CuTaCOF<sub>6</sub>(110) in No. 198; r²SCAN+U+rVV10; surface energy γ 0.13 J/m^2
RbBa<sub>3</sub>O<sub>2</sub>(001) in No. 59; DFT (r2SCAN); surface energy γ 0.11 J/m^2
ErPdHg(10-11) in No. 189; DFT (r2SCAN); surface energy γ 1.14 J/m^2
Cu2Ta4O11 in C2/c, (100) surface; r²SCAN+U (remark: perhaps lowered by a distortion); surface energy γ 1.16 J/m^2